At the DFT (PBEsol) level, SnGe5 (Cm) (under 2 GPa pressure) shows a volume of 24.0 Å³/atom.
According to DFT (PBEsol), Pb7SnS6Se2 (P2/m) has a formation energy of -0.53 eV/atom.